| compound | symmetry | case | method | remark | result | experiment |
|---|---|---|---|---|---|---|
| TiMoSi2 (titanium molybdenum silicide) | Pmn21, no. 31 | (100) surface, slab thickness = 7.9 Å | DFT-PBEsol | - | WF 4.36 eV | - |
| TiNbGeSi3 | C2, no. 5 | - | PET-OMAD-S (machine-learned potential) | - | lowest ω_opt(Γ) (< 0 if imaginary) 151.0 cm^-1 | - |
| BiSb3Se2Te3S | - | ultrathin sheet | DFT-PBEsol | - | mixing enthalpy ΔH_mix with respect to BiSb3Se2Te4 and BiSb3Se2S4 in the same 2D structure 7.951 meV/atom | - |
| TaVH (tantalum vanadium hydride) | Cm, no. 8 | (010) surface, slab thickness = 4.8 Å | DFT-PBEsol | - | surface energy per unit area 2.86 J/m² | - |
| ordered WSe1.5Te0.5 | Cm, no. 8 | tantalum dopant on a tungsten site (site 1 of 3), 1 of 8 replaced | rVV10 | - | energy of substitution -0.90 eV | - |
| willemite-II Si3N4 | I-43d | S substituting for N, 1 in 16 | DFT-PBE | - | a 6.590 Å; average distance from the impurity site to the 3 nearest atoms 2.153 Å; relative change in volume per atom 4.774 % | - |
| silver aluminum oxide(010) slab | Pna21, no. 33 | slab thickness = 6.9 Å | DFT-PBE | - | conduction band minimum below the vacuum level 4.86 eV | - |
| In3GaTe2Se2 | P3m1 | - | r²SCAN+D3(BJ) | - | a 4.111 Å; lattice parameter c 17.13 Å | - |
| Cu3Sn2Bi | P-3m1 | - | PET-OMat-S (machine-learned potential) | - | G_VRH 25.08 GPa; Hill-averaged Young's modulus 66.87 GPa; elastic stiffness c11 99.34 GPa; elastic stiffness c12 60.13 GPa; elastic stiffness c13 48.90 GPa; elastic stiffness c33 89.75 GPa | - |
| GeSiO4 | P21212 | neutral Ge vacancy, 24-atom cell | RPBE | - | total magnetic moment per cell 4 Bohr magnetons; largest local spin magnetic moment μ_spin 0.537 Bohr magnetons | - |
| rock salt calcium monoselenide | Fm-3m, no. 225 | copper dopant on a calcium site, 1 of 16 replaced | DFT-PBEsol | - | energy of substitution 5.44 eV | - |
| SnGeSSe | Pmc21, no. 26 | - | DFT-PBEsol | - | lowest ω_opt(Γ) (< 0 if imaginary) 35.89 cm^-1 | - |
| VNbC2 (vanadium niobium carbide) | P-6m2, no. 187 | (11-20) surface, slab thickness = 7.3 Å | PET-OMat-S (machine-learned potential) | - | surface energy per unit area 2.35 J/m² | - |
| 1T-hafnium(IV) selenide | P-3m1, no. 164 | ultrathin sheet, 1 ML | PBE+D3(BJ) | - | mean NN distance 2.675 Å; out-of-plane distance between the outermost atoms 3.170 Å; a 3.733 Å | - |
| InGa2PAs2 | P3m1 | (11-20) surface, 6.1 Å film | DFT-HSE06 | - | calculated E_g^dir 1.276 eV | - |
| ZrPtSi (zirconium platinum silicide) | F-43m, no. 216 | (110) surface, slab thickness = 10.8 Å | HSE06@PBE | doubtful: the step to a band edge, which was taken from another method's bands, may not hold here | conduction band minimum below the vacuum level 3.51 eV | - |
| ordered AlAs0.875P0.125 | P3m1, no. 156 | - | DFT-PBEsol | - | volume per atom 22.6 Å3/atom | - |
| Bi2Sb2Se3Te3 | Pm | sheet, 1 layer | HSE06@PBE | - | calculated band gap 1.18 eV | - |
| Ba3Hf2SnO9 (barium hafnium tin oxide) | P4/mmm, no. 123 | - | DFT-PBEsol | - | calculated max. energy gap near E_F 2.745 eV; calculated highest occupied to lowest unoccupied eigenvalue gap 2.745 eV | - |
| RuPd2NiGe2 (ruthenium palladium nickel germanide) | P-4m2, no. 115 | neutral nickel vacancy, supercell of 24 atoms | DFT-r2SCAN | - | electronic density of states near the Fermi level (within about 0.4 eV) 0.524 states/eV per atom | - |
| In2GaAl2As5 | R3m | (11-20) surface, 8.3 Å film | DFT-PBEsol | - | surface energy per unit area 0.62 J/m² | - |
| titanium monosilicide(010) slab | Cmmm, no. 65 | slab thickness = 8.3 Å | DFT-PBEsol | - | mean NN distance 2.623 Å; height difference between the highest and lowest nuclei in the film 6.139 Å; shortest nearest-neighbor distance 2.622 Å | - |
| 3R-MoTe2 | R3m | sheet, 1 layer | rVV10 | - | cleavage energy E_cl 0.44 J/m² | - |
| L12 TiPt3 | Pm-3m | - | DFT-r2SCAN | - | a 3.921 Å; volumetric mass density 17.44 g/cc; mean NN distance 2.772 Å; shortest nearest-neighbor distance 2.772 Å | a = 3.916 Å (L1_2) |
| SrLa | P-6m2 | (11-20) surface, 9.6 Å film | optB88-vdW | doubtful: it includes the strain energy of another functional's geometry | surface energy per unit area 0.85 J/m² | - |
| ordered In0.5Ga0.5As | Cm, no. 8 | - | PET-MAD-S 1.6 (machine-learned potential) | - | volume per atom 25.6 Å3/atom | - |
| CdI2-type platinum(IV) selenide | - | ultrathin sheet, 2-layer | DFT (LDA) | - | ionisation energy 5.05 eV | - |
| KSnAs (potassium tin arsenide) | P63mc, no. 186 | (10-10) surface, slab thickness = 7.1 Å | DFT-HSE06 | - | conduction band minimum below the vacuum level 2.61 eV | - |
| ZnGa6SiN8 | P-42m, no. 111 | neutral nitrogen vacancy (next to 3 Ga and 1 Si), supercell of 32 atoms | DFT-PBEsol | - | average outward movement of the atoms coordinating the defect site -0.050 Å; maximum host-atom displacement 0.198 Å | - |
| Cd2ZnS2Se(010) slab | Imm2, no. 44 | slab thickness = 4.1 Å | DFT-PBE | - | surface energy per unit area 0.26 J/m² | - |
| ordered Sn0.5Ge0.5(0001) slab | P-6m2, no. 187 | H-capped slab of thickness 7.2 Å | DFT-PBEsol | - | electronic density of states near the Fermi level (within about 0.2 eV) 0.026 states/eV per atom | - |
| WTa2 intermetallic | Fmmm, no. 69 | (010) surface, slab thickness = 6.9 Å | EAM (force field) | - | surface energy per unit area 2.16 J/m² | - |